DFT results

crystal, method, remark, result, lab value
YMg(100) [Pm-3m]/CaP(10-10) [P-62m], r2SCAN+rVV10 with HSE06 band edges, this method failed a lab check: a barrier's change between two metals on one substrate, electron barrier 0.168 eV; hole barrier 0.859 eV, -
P4/mmm TlAlF4(001) on R-3c Al2O3(11-23), r2SCAN+rVV10 with HSE06 band edges, -, valence offset (film less substrate) -1.42 eV; conduction offset (film less substrate) -4.35 eV, -
"P63/mmc Zr(0001) on P63/mmc TaS2(0001), fit 2", r2SCAN+rVV10, -, work of separation 3.13 J/m²; shortest distance across 2.51 Å; contact potential -1.79 eV, -
NiB(111) [Cmcm] on top of AgLaOS(103) [P4/nmm], r2SCAN+rVV10, this method failed a lab check: work of separation, work of separation 1.75 J/m², -
PdCu3(100) [Pm-3m] on top of Al2O3(11-23) [R-3c], r2SCAN+rVV10, this method failed a lab check: work of separation, work of separation 1.66 J/m², -
"SiO2/HfO2 (amorphous, oxide dipole layer with Po/Y = 50/50)", DFT (r2SCAN), a learned potential made the glass, added thickness 2.87 Å; energy per cation from its crystalline oxide -0.121 eV, -
Cu2CdGeTe4(103) [I-42m] on MoS2(0001) [R3m], r2SCAN+rVV10 with HSE06 band edges, -, valence offset (film less substrate) 0.855 eV; conduction offset (film less substrate) -0.0307 eV, -
"Ba5Sb4(201) [Cmce] on ScAuSn(110) [F-43m], lattice match 2", r2SCAN+rVV10 with HSE06 band edges, -, valence offset (film less substrate) -0.777 eV; conduction offset (film less substrate) -0.218 eV, -
"Al(111) [Fm-3m] on top of MgSiAs2(100) [I-42d], lattice match 4", r2SCAN+rVV10, this method failed a lab check: work of separation, work of separation 1.14 J/m², -
"Au(100) [Fm-3m] on top of CuScO2(11-20) [P6_3/mmc], lattice match 2", r2SCAN+rVV10, -, shortest distance across 2.51 Å; interface dipole 1.29 eV, -
film of Hf3Ir on ZrO2, DFT (r2SCAN), a learned potential made the glass, work function of the parted electrode 3.57 eV; unrelaxed work of separation 4.33 J/m², -
Cd/GaAs(110) Schottky contact, r2SCAN with HSE06 band edges, this method failed a lab check: a barrier's change between two contacts on one III–V crystal; this method failed a lab check: a barrier's change between two nitrides or other such compounds on Si or Ge, electron barrier 0.888 eV; hole barrier 0.338 eV, "Cd on GaAs: Schottky barrier for electrons 0.82 eV (film, 1e+16 carriers per cm³, MOCVD-grown GaAs, metal deposited in UHV, I-V)"
HfS2(0001) [P-3m1] on top of FeSe2(010) [Pnnm], r2SCAN+rVV10, -, work of separation 0.269 J/m²; shortest distance across 3.25 Å; interface dipole 0.235 eV, -
"GeO2(110) [P4_2/mnm] on top of SrS(100) [Fm-3m], lattice match 2", r2SCAN+rVV10, -, work of separation 0.565 J/m²; shortest distance across 2.65 Å; interface dipole 1.34 eV, -
1L-WSeS/1L-ZrS2, r2SCAN+rVV10, -, binding energy 15.6 meV/Å²; spacing 3.34 Å; interface dipole -0.0527 eV, -
Fm-3m Ag(111) on R-3m Ca2PI(0001), r2SCAN+rVV10 with HSE06 band edges, this method failed a lab check: a barrier's change between two metals on one substrate, electron barrier 0.705 eV; hole barrier 1.62 eV, -